Simulation summary

Calculations on the (111) facet of UH8C14O6 [C2/m, no. 12] (O termination above H) with r²SCAN+rVV10 yield a calculated gap at face of 1.46 eV.
With r²SCAN+rVV10 with HSE06 band edges, we obtain for As vacancy in As2SeS2 [P21/c] (site 4e at 0.29 0.67 0.98, in the growth that favours it most) a formation energy with Fermi level at valence band top (charge +3) of 1.08 eV, a formation energy with Fermi level at valence band top (charge +2) of 0.65 eV, a formation energy with Fermi level at valence band top (charge +1) of 0.41 eV, a formation energy with Fermi level at valence band top (charge 0) of 1.42 eV, a formation energy with Fermi level at valence band top (charge -1) of 2.23 eV and a formation energy with Fermi level at valence band top (charge -2) of 3.98 eV.
Calculations on the (010) facet of Zn3MgO4 [Pmn2_1, no. 31] (Zn2O2 termination above MgZnO2, from the bulk band edges) with HSE06 yield an ionization potential of 7.24 eV.
Calculations on N on O's site next to interstitial H in Si2N2O [Cmc21] with HSE06 yield a transition level above valence band (+1/0) of 0.03 eV, a transition level below conduction band (+1/0) of 6.58 eV, a transition level above valence band (0/-2) of 5.52 eV and a transition level below conduction band (0/-2) of 1.08 eV.
With r²SCAN with HSE06 band edges, we obtain for a vacancy on the P sublattice in Ga4As3P [P-43m, no. 215] (under the most favorable growth conditions for the defect) (remark: further charges may be stable) a formation energy with Fermi level in mid gap of 2.83 eV.
With r²SCAN+rVV10, we obtain for the (100) facet of La6SiSe3S2 [C2/m, no. 12] (La2SeS termination above La2SiSe) a work function of 2.28 eV.
Calculations on a vacancy on the S sublattice in InZn3AgS5 [P1, no. 1] (1a position with (x, y, z) = (0.39, 0.02, 0.99)) with HSE06 (remark: further charges may be stable) yield a transition level above valence band (+2/0) of 0.85 eV and a transition level below conduction band (+2/0) of 1.55 eV.
Calculations on cubic Laves phase Ni2Hf with r²SCAN yield an energy of formation of -0.46 eV per atom.